{"compound": "polar orthorhombic (Pca21) ZrO2 with Ca on 3.12% of the cation sites and compensating vacancies on 1.56% of the O sites", "system": "ε_biax = +2%, (111) film, one Zr31CaO63 SQS, monodomain, axes: 1 long, 3 along P (P = 0 in fluorite)", "method": "r2SCAN+rVV10", "clamped-ion contribution to the piezoelectric constant e33 [C/m²]": 0.60, "piezoelectric tensor component e33, internal-displacement contribution [C/m²]": -1.85, "frozen-ion elastic constant C33 [GPa]": 403}
{"compound": "CH3CCHCCH2* → CH2CCHCCH2* + H* on Ni/Si-terminated NiSi(111)", "method": "r2SCAN+rVV10//rev-vdW-DF2", "remark": "the same calculation in rev-vdW-DF2 missed its lab check", "intrinsic activation energy of the surface step, from the adsorbed reactant [eV]": 1.08}
{"compound": "reaction C2H5* + O* → CH3CH* + OH* on the Rh(111) surface", "method": "rev-vdW-DF2", "remark": "not checked against measurements", "ΔE_rxn (species adsorbed separately) [eV]": -0.08}
{"compound": "SiH2(NEt2)2 adsorbed on bare α-Al2O3(0001)", "system": "intact molecule, surface coverage 0.73 nm^-2", "method": "r2SCAN+rVV10", "remark": "partly dissociated, with a bond stretched by over 18%", "shortest adsorbate–surface N–Al distance [Å]": 1.88, "shortest adsorbate–surface Si–O distance [Å]": 1.74, "largest change in Si–N bond distance upon adsorption [Å]": 0.329, "largest change in C–N bond distance upon adsorption [Å]": 0.034, "largest change in Si–H bond distance upon adsorption [Å]": -0.011}
{"compound": "a 2-atom Pt cluster on bare TaC(100)", "system": "lowest flat-lying form", "method": "r2SCAN+rVV10", "shortest intracluster Pt–Pt distance [Å]": 2.63, "shortest distance to a surface C atom [Å]": 1.96, "cluster charge by Bader (QTAIM) partitioning [e]": -1.03, "total Hirshfeld spin moment of the cluster [μB]": 0.0, "metal–support adhesion energy of the whole cluster, with the free cluster held in its adsorbed shape (positive if bound) [eV]": 7.90}
{"compound": "gas-phase reaction Al(N(CH3)2)2Br → AlH(N(CH3)2)Br + CH3NCH2", "method": "rev-vdW-DF2//PBE0-D3(BJ)", "remark": "not checked against measurements", "enthalpy of reaction at 298 K [kJ/mol]": 152.1}
{"compound": "NO adsorbed on a freestanding MoS2 monolayer with one S vacancy per 16 top-layer S sites", "system": "intact molecule, surface coverage 0.72 nm^-2", "method": "r2SCAN+rVV10", "shortest adsorbate–surface N–Mo distance [Å]": 2.13, "largest change in N–O bond distance upon adsorption [Å]": 0.100}
{"compound": "ruthenium (30-32) surface", "space_group": "#194", "system": "miscut from (10-11), no reconstruction, short first interlayer spacing on the terrace, second-lowest-energy step-edge termination (PBEsol), minimum coordination number 6 at Ru", "method": "r2SCAN+rVV10 on rescaled PBEsol geometries", "remark": "not checked against measurements; run without spin, though a magnetic state lies lower", "surface formation energy [J/m^2]": 3.82}
{"compound": "F⁻-assisted hydrolysis of the Si–N bond in the silicon nitride cluster model SiF3-N(SiH3)2 in aqueous solution", "system": "1 M etchant, 3 more waters treated explicitly, associative channel", "method": "LC-ωPBE-D3(BJ)/SMD//B3LYP-D4", "remark": "this method missed its lab check; ωB97M-V's Si-N barriers are far below those from measured etch rates", "effective activation Gibbs energy at 25 °C (maximum rise above the lowest preceding minimum, reactants and off-path minima included) [kJ/mol]": 70.4, "base-10 logarithm of the per-bond Eyring rate in s⁻¹ at 25 °C and an etchant concentration of 1 mol L⁻¹": 0.5}
{"compound": "free-standing monolayer 1H-MoS2 with a 21.8°, S-S-bonded 5-7 tilt boundary and one adsorbed K atom", "method": "HSE06+rVV10 on r2SCAN+rVV10 geometries", "remark": "not checked against measurements; assumes that the spin changes freely", "cross-layer diffusion barrier starting at the landing site [eV]": 6.83}
{"compound": "reaction Ta((CH3)3CNH)(NH2)* → Ta((CH3)3CNH2)(NH)* on N-terminated ε-TaN(10-11)", "method": "RPBE//rev-vdW-DF2", "remark": "this method puts whole depositions too far uphill", "ΔE_rxn (species adsorbed separately) [eV]": 0.21}
{"compound": "hydroxylated monoclinic ZrO2(-111) facet bearing 4.5 bridging OH groups per square nanometer", "system": "reaction C6H11* + H2 → C6H12 + H* at a full inhibitor layer of 3-hexyne (bound by hexyne + H* → C6H11*; 3.0 per nm²), supercell area 1.33 nm², p_gas = 10 Pa", "method": "transition-state theory on r2SCAN+rVV10", "remark": "this method missed its lab check on layers' densities and losses; the adsorbed and transition states count from slightly different forms of the surface; the reference surface relaxed to a lower form; with estimated vibrations", "base-10 logarithm of the Arrhenius A factor for reaction from the adsorbed precursor state in s⁻¹ at 250 °C": 11.5, "base-10 logarithm of the unimolecular rate constant from the adsorbed state in s⁻¹ at 250 °C": -15.2}
{"compound": "the gas-phase dissociation Ge(vinyl)4 → Ge(vinyl)3 + C2H3", "method": "PBE0-D3(BJ)//ωB97X-D3(BJ)", "remark": "not checked against measurements", "dissociation energy at 0 K [eV]": 3.49}
{"compound": "indium phosphide", "system": "F at the P position (F_P), charge-neutral defect, F relaxed from the lattice site to an interstitial-like position next to a vacancy", "method": "r2SCAN + T-matrix and Boltzmann transport", "remark": "this method missed its lab check; rough, as it's largely extrapolated to long waves; rough, as an atom is too loosely held to be harmonic", "300 K lattice thermal conductivity at a defect density of 1E21 cm-3 [W/(m K)]": 5.66}
{"compound": "aluminum nitride", "space_group": "#186", "system": "(10-10) cleavage through a layer of substitutional P on N sites, wurtzite, 1.62 P atoms/nm² (1 per 4 primitive surface cells), charge-neutral supercell, cleaved across an interlayer spacing of 1.79 Å, both faces terminated by Al and N", "method": "PBEsol on rescaled r2SCAN geometries", "remark": "not checked against measurements; may depend on the slab's thickness", "change in relaxed ideal work of fracture per P atom (energy at the new surface minus that in the bulk, negative if embrittling) [eV]": -2.85, "relaxed (W_sep − W_sep,pure)/W_sep,pure [%]": -15.7, "energy per unit cross-sectional area to cleave into two relaxed surfaces [J/m^2]": 3.96}
{"compound": "amorphous mixed oxide of indium, gallium and zinc in the atomic proportions 2:1:1", "system": "O atom (neighbours Ga at 1.85 Å (which has 4 O), Zn at 1.95 Å (4 O), Zn at 2.05 Å (5 O), Zn at 2.07 Å (4 O); 2.57 Å from the defect) at interstitial H (charge -1; as H on metal; nearest metals Zn at 1.7 Å, Zn at 1.8 Å, In at 2.1 Å, In at 3.1 Å and In at 3.3 Å)", "method": "r2SCAN", "remark": "not checked against measurements; a learned potential made the glass; usually not the lowest form at this charge; without the cell's charged background, about 0.2 eV higher per unit of positive charge; with the core hole its sign may differ", "ΔEB(O 1s, initial state) with respect to the pristine-film O average [eV]": 0.10, "O 1s binding energy shift in the initial-state approximation, relative to the same atom without the defect [eV]": -0.43}
{"compound": "4H-silicon carbide", "system": "Rh at the C position (Rh_C), at the 2a Wyckoff position with 4 Si nearest neighbours, average distance 1.89 Å", "method": "HSE06", "nearest-neighbour Rh–Si distance, charge state +1 [Å]": 2.19, "off-center distance of the Rh dopant, charge state +1 [Å]": 0.37, "nearest-neighbour Rh–Si distance, charge state 0 [Å]": 2.20, "off-center distance of the Rh dopant, charge state 0 [Å]": 0.48, "nearest-neighbour Rh–Si distance, charge state -1 [Å]": 2.21, "off-center distance of the Rh dopant, charge state -1 [Å]": 0.57}
{"compound": "monoclinic HfO2", "space_group": "P21/c", "system": "interstitial Mo, net spin 1 μB at charge +3 and 2 μB at charge +2, in a metastable form at charge +3", "method": "DD-r2SCAN", "remark": "such barriers missed their lab check, and real ones can be far lower", "classical electron trapping barrier from configuration-coordinate potential energy curves, defect charge +3 before capture [eV]": 1.97, "nonradiative electron capture barrier in the Marcus approximation, charge state +3 before capture [eV]": 1.81}
{"compound": "methylated a-SiO2 slab modeling SiOCH, bearing 2.8 Si-CH3 groups and 1.4 OH groups per nm²", "system": "reaction HexSH → C6H13S* + H* (by S-H scission, opening one of the surface's Si-O bonds; HexSH = hexanethiol), supercell area 1.45 nm², p_gas = 10 Pa", "method": "transition-state theory on rev-vdW-DF2//r2SCAN+rVV10", "remark": "this method missed its lab check on sticking probabilities; one patch of a glass that a learned potential made; the slab may have a lower form; with estimated vibrations", "base-10 logarithm of the unimolecular rate constant from the adsorbed state in s⁻¹ at 250 °C": -5.1}
{"compound": "clean (110) surface of molybdenum", "system": "bis(diethylamino)silane adsorbed on a full inhibitor layer of (dimethylamino)trimethylsilane (bound by SiMe3(NMe2) → SiC5H14N* + ½ H2; 2.0 per nm²), 1.54 nm² periodic slab model", "method": "optB88-vdW//r2SCAN+rVV10", "remark": "not checked against measurements", "adsorption energy of the intact molecule, negative when bound [eV]": -0.78}
{"compound": "gas-phase reaction GeCl3(dmp) → GeCl3 + dmp", "system": "dmp: 3-dimethylaminopropyl", "method": "a collision-limit estimate on CCSD(T)//PBE0-D3(BJ)", "remark": "not checked against measurements", "upper bound on log10(k∞/s⁻¹) at 200 °C": -16.8, "upper bound on log10(k∞/s⁻¹) at 300 °C": -10.2, "upper bound on log10(k∞/s⁻¹) at 400 °C": -5.5}
{"compound": "non-crystalline InGaZnO4 formed by cooling at 270 kelvin per picosecond", "system": "O atom (bonded to 1 In and 2 Zn; 3.41 Å from the defect) at an O vacancy holding one H (charge -1; as H on metal; the missing O was bonded to 1 In, 1 Ga and 2 Zn; nearest metals Ga at 1.9 Å, Zn at 2.4 Å, Zn at 2.5 Å, In at 2.9 Å and Ga at 3.4 Å)", "method": "r2SCAN", "remark": "such values missed their lab check; a learned potential made the glass; it may ionize in a larger cell; metals trap two of the electrons, and in HSE06 such forms are almost never as stable as charge +1", "electric quadrupole coupling constant C_Q of the O-17 nucleus [MHz]": 4.66, "quadrupole asymmetry parameter η": 0.56}
{"compound": "NH2/H-terminated Si(100)-(2×1) (one of each per dimer, all NH2 on the same side of the dimer row)", "system": "band of the scissor of NH2 bonded to Si (2 modes per cell) at the reacting site after the step N-H* + HfCl4 → N-HfCl3* + HCl, slab model with a cell area of 1.2 nm²", "method": "rev-vdW-DF2", "remark": "the product may have lower forms", "intensity-weighted mean harmonic frequency [cm⁻¹]": 1524}
{"compound": "appearance of H⁺ from gaseous BHCl2 under electron impact (co-products: BCl2 + 2 e⁻)", "method": "B2GP-PLYP-D3(BJ)//ωB97X-D3(BJ)", "remark": "not checked against measurements", "thermochemical threshold at 0 K [eV]": 17.96}
{"compound": "polar orthorhombic (Pca21) ZrO2 with Lu on 6.25% of the cation sites and compensating vacancies on 1.56% of the O sites", "system": "ε_biax = +2%, (111) film, one Zr30Lu2O63 SQS, monodomain, axes: 1 long, 3 along P (P = 0 in fluorite)", "method": "LDA", "remark": "not checked against measurements", "stiffness tensor element c11 [GPa]": 330, "stiffness tensor element c22 [GPa]": 375, "stiffness tensor element c33 [GPa]": 373, "stiffness tensor element c23 [GPa]": 124, "stiffness tensor element c13 [GPa]": 104, "stiffness tensor element c12 [GPa]": 131}
{"compound": "amorphous InGaO_x (In/Ga = 1/5)", "system": "O atom (bonded to 2 In and 1 Ga; 2.74 Å from the defect) at an O vacancy holding one H (charge +1; as H on metal; the missing O was bonded to 3 Ga; nearest metals Ga at 1.8 Å, Ga at 1.8 Å, Ga at 2.2 Å, Ga at 3.5 Å and Ga at 3.9 Å)", "method": "r2SCAN", "remark": "not checked against measurements; a learned potential made the glass; without the cell's charged background, about 0.2 eV higher per unit of positive charge; with the core hole its sign may differ", "ΔEB(O 1s, initial state) with respect to the pristine-film O average [eV]": 0.23, "O 1s binding energy shift in the initial-state approximation, relative to the same atom without the defect [eV]": 0.36}
{"compound": "rock salt AlN with Zn on 16.7% of the cation sites and Ta on 8.33% of the cation sites", "system": "stress-free, one quasi-random Al36Zn8Ta4N48 cell", "method": "r2SCAN", "remark": "not checked against measurements", "cell length a [Å]": 4.139}
{"compound": "aqueous cleavage of the Si-O bond of SiF3-OGe(OH)3 (a cluster model of SiGe's oxide) by water (helped by H3PO4)", "system": "1 M etchant, 3 more waters treated explicitly, associative channel", "method": "ωB97M-V/C-PCM//B3LYP-D4", "remark": "this method missed its lab check; the change with temperature is unreliable", "base-10 logarithm of the per-bond Eyring rate in s⁻¹ at 80 °C and an etchant concentration of 1 mol L⁻¹": 3.5, "base-10 logarithm of the per-bond Eyring rate in s⁻¹ at 160 °C and an etchant concentration of 1 mol L⁻¹": 2.9}
{"compound": "Al/Ru-terminated RuAl(110) with one Ru atom 4.2 Å below the surface replaced by B", "system": "boron relaxes away from the ideal site", "method": "rev-vdW-DF2", "perpendicular height of boron measured from the outermost atoms of the clean surface [Å]": -3.46, "B offset from the lattice site [Å]": 1.00, "shortest d(B–Al) [Å]": 2.12, "shortest d(B–Ru) [Å]": 2.25, "B Bader charge [e]": -0.69, "Δr_max (host atoms) [Å]": 0.53}
{"compound": "amorphous mixed oxide of indium, gallium and zinc in the atomic proportions 2:1:3", "system": "Zn atom (bonded to 4 O; to 5 O without the defect; 3.79 Å from the defect) at an O vacancy holding one H (charge -1; as H on metal; the missing O was bonded to 2 In and 1 Zn; nearest metals Zn at 1.8 Å, In at 2.1 Å, In at 2.3 Å, In at 3.3 Å and In at 3.4 Å)", "method": "HSE06 on r2SCAN geometries", "remark": "such values missed their lab check; a learned potential made the glass; metals trap two of the electrons, and in HSE06 such forms are almost never as stable as charge +1; includes a lasting rearrangement of the glass", "C_Q(⁶⁷Zn) [MHz]": -25.3}
{"compound": "NH2/NH-terminated β-Si3N4(0001) with 6.0 NH2 nm⁻² and 6.0 NH nm⁻²", "system": "C atom (in C8H11O2Si; bonded to 3 H and O; one of 2 alike) of the adsorbed product of the step N-H* + SiPh(OMe)3 → N-SiPh(OMe)2* + MeOH, adsorbate coverage of 0.67 per nm²", "method": "r2SCAN+rVV10", "remark": "the product may have lower forms", "shortest C–H bond [Å]": 1.09, "distance from C to its farthest bonded H neighbor [Å]": 1.10, "d(C–O) [Å]": 1.42, "z coordinate relative to the highest non-hydrogen atom of the slab without adsorbate [Å]": 2.1}
{"compound": "Al-terminated θ-CuAl2(001) slab with one Ag-for-Al substitution in its top atomic layer", "method": "rev-vdW-DF2", "perpendicular height of silver measured from the outermost atoms of the clean surface [Å]": 0.38, "Ag offset from the lattice site [Å]": 0.57, "shortest d(Ag–Cu) [Å]": 2.64, "shortest d(Ag–Al) [Å]": 2.65, "Ag Bader charge [e]": -0.51, "Δr_max (host atoms) [Å]": 0.43}